DFT results

## scheelite-type H4NO4Tc
r2SCAN+rVV10 results
specific heat at constant volume at 298 K: 0.753 J/(g K)

## Cs3NaPb4 (No. 63)
r2SCAN results
specific heat at constant volume at 298 K: 0.158 J/(g K)

## F2O6RhS2 (No. 2)
r2SCAN+rVV10 results
specific heat at constant volume at 298 K: 0.597 J/(g K)

## CrF6Nb (No. 2)
r2SCAN+U results
specific heat at constant volume at 298 K: 0.648 J/(g K)

## paralaurionite (ClHOPb)
r2SCAN+rVV10 results
specific heat at constant volume at 298 K: 0.299 J/(g K)

## INbO2 (No. 62)
r2SCAN+rVV10 results
specific heat at constant volume at 298 K: 0.320 J/(g K)

## F5SrTl (No. 15)
r2SCAN results
specific heat at constant volume at 298 K: 0.402 J/(g K)

## Al2InP3 (No. 9)
r2SCAN results
specific heat at constant volume at 298 K: 0.485 J/(g K)

## C4H7ClN2Na2O4S (Imma)
r2SCAN+rVV10 results
specific heat at constant volume at 298 K: 1.04 J/(g K)

## α-FeNaO2 (No. 166)
r2SCAN+U results
specific heat at constant volume at 298 K: 0.724 J/(g K)

## AuF2 (No. 71)
r2SCAN+rVV10 results
specific heat at constant volume at 298 K: 0.285 J/(g K)

## marcasite-type FeSe2 (No. 58)
r2SCAN results
specific heat at constant volume at 298 K: 0.317 J/(g K)

## Y2SnSe4 (C2/m)
r2SCAN+rVV10 results
specific heat at constant volume at 298 K: 0.276 J/(g K)

## CuNi2O6Te (No. 1)
r2SCAN+U results
specific heat at constant volume at 298 K: 0.469 J/(g K)

## SrTiGe2O7 (C2)
r2SCAN results
specific heat at constant volume at 298 K: 0.516 J/(g K)

## Al2CO (I-42d)
r2SCAN results
specific heat at constant volume at 298 K: 0.799 J/(g K)

## AlCr5Se8 (F-43m)
r2SCAN results
specific heat at constant volume at 298 K: 0.353 J/(g K)

## antiperovskite BiCa3N
r2SCAN results
specific heat at constant volume at 298 K: 0.332 J/(g K)

## montebrasite (AlHLiO5P)
r2SCAN results
specific heat at constant volume at 298 K: 0.899 J/(g K)

## thenardite-type Ag2O4S
r2SCAN results
specific heat at constant volume at 298 K: 0.408 J/(g K)

## CsTbZnSe3 (Cmcm)
r2SCAN+rVV10 results
specific heat at constant volume at 298 K: 0.244 J/(g K)

## O7P2V (No. 4)
r2SCAN+U results
specific heat at constant volume at 298 K: 0.688 J/(g K)

## Ag3Ge5P6 (I-43m)
r2SCAN results
specific heat at constant volume at 298 K: 0.359 J/(g K)

## CsO4PPb (No. 62)
r2SCAN results
specific heat at constant volume at 298 K: 0.299 J/(g K)